| compound | symmetry | system | functional | displacement d_max of the most displaced host atom [Å] |
|---|---|---|---|---|
| Mg₂Zn₃O₅ | #160 | Mgᵢ×, supercell of 30 atoms | GGA-PBE | 0.820 |
| gamma-TiCu | - | Ti_Cu×, supercell of 32 atoms | GGA-PBE | 0.105 |